Calculated properties

DFT (r2SCAN) run on BeSc2CO2 (P63mc), (10-10) surface finished: IP = 4.32 eV